Simulation summary

rev-vdW-DF2//r2SCAN+rVV10 gives the reaction O-H* + RuO4 → O-RuO3(OH)* at a full inhibitor layer of trimethoxy(phenyl)silane (bound by SiPh(OMe)3 + H* → SiC8H11O2* + CH4O; 2.1 per nm²), less one molecule per cell, on amorphous SiO2 surface bearing 4.1 OH groups per nm² (1.45 nm² cell) (remark: not checked against measurements; a lower path may exist; one patch of a glass that a learned potential made; the reference layer relaxed to a lower form; the slab has a lower form) a transition-state energy (relative to the separated reactants) of 0.96 eV, an activation barrier (from the adsorbed state) of 1.43 eV and a shift of the transition-state energy by the inhibitor (inhibited less uninhibited surface, each at its best site) of 0.25 eV.